4H-SiC channel with an a-Ge0.7Hf0.3O2 dielectric | DFT-r2SCAN (remark: a learned potential made the glass) | insulator density: 4.698 g/cm³ | insulator's optical permittivity: 2.821
GaN channel with an a-Si0.6La0.4O1.8 dielectric | DFT-r2SCAN (remark: a learned potential made the glass) | insulator density: 4.076 g/cm³ | insulator's optical permittivity: 2.962